Crystal, Case, Theory, Result
the transition state of the gas-phase ligand exchange Ti(N(CH3)2)2Cl2 + Al(CH3)3 → Ti(N(CH3)2)(CH3)Cl2 + Al(N(CH3)2)(CH3)2, singlet path, ωB97X-D3(BJ), r(Al–N) for the bond being formed 3.03 Å; Mayer bond order of the developing aluminum–nitrogen bond 0.07
the product complex of the gas-phase ligand exchange Ir(Me-amd)(CO)2 + Al(CH3)3 → Ir(CH3)(CO)2 + Al(Me-amd)(CH3)2, "singlet; Me-amd: N,N'-dimethylacetamidinate", ωB97X-D3(BJ), aluminum–nitrogen distance for the bond that the reaction forms 1.92 Å; MBO of the Al–N bond that forms in the reaction 0.72